H-terminated Si(100)-(2×1) with one H per dimer atom, reaction Si-H* + Al(iBu)3 → Si-Al(iBu)2* + isobutane (ligand exchange on a hydrogen-ended surface), cell area 1.18 nm²
functional: r2SCAN+rVV10
remark: not checked against measurements; crowded by its periodic images
ΔE‡ relative to the adsorbed reactants: 0.90 eV
transition-state energy relative to the separated reactants: 0.05 eV
activation barrier for the reverse reaction, starting from the adsorbed products: 1.33 eV
overall energy barrier including desorption (largest rise from any state to a subsequent one): 0.90 eV

α-quartz SiO2(10-10) with 7.6 × 10¹⁴ vicinal silanols cm⁻², etch step (*O)2Si(OH)2 + H2O(g) → (*O)Si(OH)3 + *OH (H2O breaking the Si-O back bond; once the site has reacted with 1 H2O), cell area 1.31 nm²
functional: HSE06-D3(BJ)//r2SCAN+rVV10
remark: r2SCAN+rVV10 missed its lab check on barriers; a higher saddle may lie on the way
reaction barrier measured from the adsorbed initial state: 1.84 eV
transition-state energy relative to the separated reactants: 1.18 eV
reverse activation energy: 1.15 eV

Ge(111) terminated with one H per outermost Ge atom, etch step (*Ge)3GeI + I2(g) → (*Ge)2GeI2 + *GeI (I2 breaking the Ge-Ge back bond), 1.25 nm² supercell
functional: r2SCAN+rVV10
remark: this method missed its lab check on barriers; a lower path may exist; other bonds change too
reaction barrier with respect to the adsorbed reactant: 1.94 eV
transition-state energy relative to the separated reactants: 1.51 eV
max_(i<j) (E_j − E_i) along the reaction path: 1.94 eV

biaxially strained GaN(10-10) (+1.5% in plane, otherwise clean), reaction CH3* + H* → CH4(g) (recombinative desorption) at two bonded surface atoms (Ga-CH3 and N-H), 1.35 nm² supercell
functional: rev-vdW-DF2//r2SCAN+rVV10
remark: r2SCAN+rVV10 missed its lab check on barriers
activation barrier: 2.30 eV
E_a,rev (from adsorbed products): 1.03 eV